r2SCAN+rVV10 gives OH-terminated β-Ga2O3(010) (5.8 terminal and 5.8 bridging groups per nm²) with 0.7 HCl adsorbed per nm² (A = 1.37 nm² per surface cell) (remark: from a provisional projection) a mean Cl-Ga ICOHP for added Cl bonded to 1 Ga of -5.86 eV and a mean Cl-Ga bond order (ICOBI) for added Cl bonded to 1 Ga of 0.71.